Crystal	Symmetry	System	Method	Remark	Surface energy γ [J m⁻²]
Bi8TiF6(010) slab	P21/m	-	r2SCAN	-	0.14
LuCu6Ta7O22(11-20) slab	R-3	-	r2SCAN	-	1.04
ordered Ga0.5Al0.5N(11-23) slab	R3m	-	r2SCAN	may be polar	2.81
Os2TiAl(101) slab	P4/mmm	-	r2SCAN	-	3.10
SnGeO3	R-3	(0001) surface	r2SCAN+rVV10	-	0.14
LiSnS(100) slab	C2/m	-	r2SCAN	-	0.21
Ni10Ge2SbO16(10-17) slab	R-3m	-	r2SCAN	-	0.98
beta1-Cu3Al(211) slab	Fm-3m	-	r2SCAN	-	1.65
Cs2CdSn(311) slab	Cmcm	-	r2SCAN+rVV10	perhaps lowered by a distortion	0.40
GdNb3O6(11-20) slab	P6322	-	r2SCAN	-	1.78
Cs4AgCdSnSb(010) slab	Cm	-	r2SCAN+rVV10	-	0.24
BiAsSe3(100) slab	Pnma	-	r2SCAN+rVV10	-	0.26